{"formula": "PtFe15", "sg": "Pm-3m", "case": "+1% uniaxial strain along [001], other dimensions held", "xc": "MACE-MPA-0 (machine-learned potential)", "energy relative to the unstrained cell [meV/atom]": 0.986, "uniaxial stress, positive in tension [GPa]": 2.555}
{"formula": "orthorhombic hafnium zirconium nitride (HfZr2N)", "sg": "Cmc21", "case": "(010) in-plane biaxial strain of -1.5%", "xc": "PET-OMat-S (machine-learned potential)", "energy relative to the unstrained cell [meV/atom]": 5.404, "mean in-plane stress, positive in tension [GPa]": -3.300}
{"formula": "CdI2-type VTe2", "case": "+1% [0001] uniaxial strain, lateral dimensions fixed", "xc": "rev-vdW-DF2", "energy relative to the unstrained cell [meV/atom]": 0.159, "uniaxial stress, positive in tension [GPa]": 0.273}
{"formula": "tetragonal Mn-Co-Ni compound Mn3CoNi4", "sg": "P4/mmm", "case": "(001) in-plane biaxial strain of -1.5%", "xc": "MEAM (force field)", "energy relative to the unstrained cell [meV/atom]": 3.359, "mean in-plane stress, positive in tension [GPa]": -3.206}
{"formula": "tetragonal Hg4ZnSeTe4", "sg": "I-4m2", "case": "(001) in-plane biaxial strain of -1%", "xc": "PET-OMAD-S (machine-learned potential)", "energy relative to the unstrained cell [meV/atom]": 0.743, "mean in-plane stress, positive in tension [GPa]": -0.372}
{"formula": "triclinic C8H14O4", "sg": "P1", "case": "(010) in-plane biaxial strain of -1%", "xc": "rVV10", "energy relative to the unstrained cell [meV/atom]": 0.125, "mean in-plane stress, positive in tension [GPa]": -0.277}
{"formula": "tetragonal V-Ru-Co compound V5Ru4Co", "sg": "P4/mmm", "case": "(001) biaxial strain, ε_∥ = -2.25%, ε_⊥ = 0", "xc": "PET-OMat-S (machine-learned potential)", "energy relative to the unstrained cell [meV/atom]": 21.26, "mean in-plane stress, positive in tension [GPa]": -12.09}
{"formula": "KTaO3", "sg": "Pm-3m", "case": "+0.75% shear strain between [110] and [001]", "xc": "LDA", "energy relative to the unstrained cell [meV/atom]": 0.226, "shear stress [GPa]": 0.789}
{"formula": "trigonal V2TiSi2C5", "sg": "P3m1", "case": "(0001) in-plane biaxial strain of +1%", "xc": "r2SCAN", "energy relative to the unstrained cell [meV/atom]": 2.800, "mean in-plane stress, positive in tension [GPa]": 4.055}
{"formula": "triclinic SrAg2GeS2Se2", "sg": "P1", "case": "(010) biaxial strain, ε_∥ = -3%, ε_⊥ = 0", "xc": "r2SCAN", "energy relative to the unstrained cell [meV/atom]": 16.53, "mean in-plane stress, positive in tension [GPa]": -3.766}
{"formula": "orthorhombic scandium gallium aluminum phosphide (Sc3Ga2Al3P8)", "sg": "Cmm2", "case": "(001) in-plane biaxial strain of -1.6%", "xc": "PET-MAD-S 1.6 (machine-learned potential)", "energy relative to the unstrained cell [meV/atom]": 3.583, "mean in-plane stress, positive in tension [GPa]": -1.598}
{"formula": "orthorhombic CTe2", "sg": "Pbcn", "case": "(001) in-plane biaxial strain of -2.4%", "xc": "rVV10", "energy relative to the unstrained cell [meV/atom]": 2.330, "mean in-plane stress, positive in tension [GPa]": -0.477}
{"formula": "Hg3Zn4Te7", "sg": "R3m", "case": "-4.5% biaxial strain in the (0001) plane", "xc": "BEEF-vdW", "energy relative to the unstrained cell [meV/atom]": 30.95, "mean in-plane stress, positive in tension [GPa]": -3.422}
{"formula": "MgHf3N4", "sg": "I4/mmm", "case": "+0.75% uniaxial strain along [001]", "xc": "PET-MAD-S 1.6 (machine-learned potential)", "energy relative to the unstrained cell [meV/atom]": 0.954, "uniaxial stress, positive in tension [GPa]": 3.454}
{"formula": "AuCoO2", "sg": "P63/mmc", "case": "-2.25% uniaxial strain along [0001]", "xc": "r2SCAN", "energy relative to the unstrained cell [meV/atom]": 6.763, "uniaxial stress, positive in tension [GPa]": -8.900}
{"formula": "B20-type MnGe", "case": "(111) in-plane biaxial strain of +2%", "xc": "r2SCAN", "remark": "doubtful", "energy relative to the unstrained cell [meV/atom]": 5.823, "mean in-plane stress, positive in tension [GPa]": 2.835}